Calculated properties

1. interstitial Ir in amorphous La<sub>2</sub>Si<sub>2</sub>O<sub>7</sub>, defect charge +1, ensemble average over cells: r²SCAN (remark: a learned potential made the glass) Bader charge of iridium (Ir) at the beginning of the diffusion hop 0.47 e, total magnetic moment in the initial state of migration 0.0 μB, nearest-neighbour distance of Ir in the initial state of migration 2.04 angstrom, initial-state strain energy of the glass matrix for migration 1.56 eV